transition-state theory on ωB97M-V//r²SCAN+rVV10 predicts that Mo(CO)6 adsorbed on a full inhibitor layer of 1,2,4-triazole (bound by triazole + OH* → C2H2N3* + H2O; 3.4 per nm²) on a-SiO2 slab with 4.1 surface OH per nm² (in-plane cell area 1.45 nm², pressure of the gas 10 Pa) (remark: not checked against measurements; one patch of a glass that a learned potential made; the slab has a lower form; with estimated vibrations) has a log10 of the equilibrium site occupancy (fraction of sites) by the intact molecule at 250 °C, neglecting reactions of -7.2.